Crystal  Space group  System  Functional  Result
ZrNCl  -  nanosheet  HSE06@PBE  ionization energy 7.34 eV
In5GaAl2As8  #6  -  PET-OMat-S (machine-learned potential)  shear modulus (Hill average) 29.01 GPa; Young's modulus (Hill average) 73.69 GPa; highest zone-centre vibration of the computed cell 327.6 cm⁻¹; energy of mixing from Ga3AlAs4 and In3AlAs4 in the Pm structure 2.115 meV/atom
BiSbSe2Br2  #11  S_Se (next to 3 Sb), 1 out of 8  PBE+D3(BJ)  substitution energy -0.19 eV
InAl2N3  #156  neutral V_N (site 3 of 6), simulation box of 36 atoms  DFT (PBE)  net spin moment of the cell 1 μB; largest spin moment on one atom 0.153 μB